Simulation summary

Task: estimate the r²SCAN result for the CrIr4(001) surface (I4/m, No. 87) (7.5 Å thick film).
Answer: mean distance to the closest neighbouring atom 2.609 angstrom, film thickness measured between the outermost atomic centers 5.866 angstrom and shortest interatomic distance 2.574 angstrom

Q: What does r²SCAN give for the IrAlO4(100) surface (Cmmm, No. 65) (12.4 Å thick film)?
A: The mean distance to the closest neighbouring atom is 1.862 angstrom, the film thickness measured between the outermost atomic centers is 11.86 angstrom and the shortest interatomic distance is 1.749 angstrom.

Q: What does r²SCAN give for the Sc2FeAl4Ge2(100) surface (I4/mmm, No. 139) (8.0 Å thick film) (remark: doubtful)?
A: The mean distance to the closest neighbouring atom is 2.554 angstrom, the film thickness measured between the outermost atomic centers is 6.258 angstrom and the shortest interatomic distance is 2.404 angstrom.

Q: What does r²SCAN give for the Rh2InSn(100) surface (I4/mmm, No. 139) (4.4 Å thick film)?
A: The mean distance to the closest neighbouring atom is 2.765 angstrom, the film thickness measured between the outermost atomic centers is 2.545 angstrom and the shortest interatomic distance is 2.751 angstrom.

Q: What does PBEsol give for a slab model of the (11-20) surface of Y2PtAs2 (around 8 Å in thickness, indices relative to the ordered structure's axes, outermost Pt exchanged for Ni)?
A: The mean distance to the closest neighbouring atom is 2.584 angstrom, the thickness between the outermost atoms is 6.554 angstrom and the first-neighbor distance from a substitutional site to the film's host atoms is 2.381 angstrom.

Q: What does r²SCAN give for the CoNi2(001) surface (I41/amd, No. 141) (5.2 Å thick film)?
A: The mean distance to the closest neighbouring atom is 2.436 angstrom, the film thickness measured between the outermost atomic centers is 3.424 angstrom and the shortest interatomic distance is 2.426 angstrom.

Q: What does r²SCAN give for the PtSbSe(100) surface (Pmn21, No. 31) (10.2 Å thick film)?
A: The mean distance to the closest neighbouring atom is 2.525 angstrom, the film thickness measured between the outermost atomic centers is 8.146 angstrom and the shortest interatomic distance is 2.454 angstrom.

Task: estimate the HSE06 result for the Sr5N2S2(100) surface (C2/m, No. 12) (11.3 Å thick film).
Answer: mean distance to the closest neighbouring atom 2.651 angstrom, film thickness measured between the outermost atomic centers 8.865 angstrom and shortest interatomic distance 2.465 angstrom